| formula | space group | system | theory | remark | film resistivity ρ at t = 5 nm, T = 295 K [μΩ-cm] | film resistivity ρ at t = 10 nm, T = 295 K [μΩ-cm] | film resistivity ρ at t = 20 nm, T = 295 K [μΩ-cm] | film resistivity ρ at t = 50 nm, T = 295 K [μΩ-cm] |
|---|---|---|---|---|---|---|---|---|
| Li2PtGa | F-43m, No. 216 | single-crystalline, specularity parameter p = 0, average over crystal orientations | RPBE + a Boltzmann size-effect model | not checked against measurements; its bulk resistivity comes from a calculation that missed its lab check | 18.3 | 14.0 | 11.8 | 10.5 |